GeS (I4/m) by r²SCAN + spin-orbit coupling → spin-orbit-induced spin splitting in the valence band 0.00 meV, linear spin-splitting coefficient for holes 0.00 eV Å, spin-orbit-induced spin splitting in the conduction band 0.00 meV, CB spin-splitting coefficient α 0.00 eV Å
trigonal Na2PdF6 (P321, trigonal) by r²SCAN + spin-orbit coupling → spin-orbit-induced spin splitting in the valence band 4 meV, spin-orbit-induced spin splitting in the conduction band 0.00 meV
tetragonal CsScO2 (I-42d, tetragonal) by r²SCAN + spin-orbit coupling → spin-orbit-induced spin splitting in the valence band 0.00 meV, spin-orbit-induced spin splitting in the conduction band 0.00 meV
tetragonal KTl4F5 (I4/m, tetragonal) by r²SCAN + spin-orbit coupling → spin-orbit-induced spin splitting in the valence band 0.00 meV, linear spin-splitting coefficient for holes 0.00 eV Å, spin-orbit-induced spin splitting in the conduction band 0.00 meV, CB spin-splitting coefficient α 0.00 eV Å